Calculations on Ti3Sn in Fm-3m, cubic with r2SCAN yield a shear modulus μ of 44 GPa and a tensile modulus of 116 GPa.
With PBE, we obtain for ScNi in Pm-3m, cubic a shear modulus μ of 46 GPa and a tensile modulus of 122 GPa.
Calculations on Hf5TaSn2B in Amm2, orthorhombic with r2SCAN yield a shear modulus μ of 86 GPa and a tensile modulus of 214 GPa.
Calculations on cubic double perovskite Pb2MgWO6 with r2SCAN yield a shear modulus μ of 72 GPa and a tensile modulus of 185 GPa.
With r2SCAN, we obtain for TiZn3Ga2 in P4/mmm a shear modulus μ of 65 GPa and a tensile modulus of 163 GPa.
With r2SCAN, we obtain for ZrN in P6_3/mmc, hexagonal (no spin) a shear modulus μ of 138 GPa and a tensile modulus of 351 GPa. As measured, ZrN (fcc, Fm-3m) has a Young's modulus of 510 GPa. As measured, ZrN (rock salt, Fm-3m) has a shear modulus of 153 GPa (average shear modulus).
With r2SCAN, we obtain for TiV2B2 in Pmc2_1, orthorhombic a shear modulus μ of 188 GPa and a tensile modulus of 446 GPa.
Calculations on ThNCl in P4/nmm with r2SCAN yield a shear modulus μ of 44.8 GPa and a tensile modulus of 115 GPa.
Calculations on BaIn2Te4 in Cccm, orthorhombic with r2SCAN+rVV10 yield a shear modulus μ of 14 GPa and a tensile modulus of 36 GPa.
With r2SCAN, we obtain for W2CoB2 in Immm, orthorhombic (no spin) a shear modulus μ of 228 GPa and a tensile modulus of 564 GPa.
Calculations on Cr2N in P-31m, trigonal with r2SCAN yield a shear modulus μ of 121.2 GPa and a tensile modulus of 289 GPa. In experiments on it, the Young's modulus is 313.8 GPa (hexagonal).
With r2SCAN, we obtain for TiNbS2 in P-6m2, hexagonal a shear modulus μ of 112 GPa and a tensile modulus of 275 GPa.
Calculations on Cs2KAu3Bi2 in R-3m, rhombohedral with r2SCAN+rVV10 yield a shear modulus μ of 9 GPa and a tensile modulus of 23.6 GPa.
With r2SCAN+rVV10, we obtain for Ag5Au3Hg4P8 in P2/m, monoclinic a shear modulus μ of 19 GPa and a tensile modulus of 53 GPa.
Calculations on GdVB4 in Cmmm, orthorhombic with r2SCAN yield a shear modulus μ of 195 GPa and a tensile modulus of 446 GPa.
With PBE, we obtain for TaPt2 in Cmcm, orthorhombic a shear modulus μ of 78.4 GPa and a tensile modulus of 213 GPa.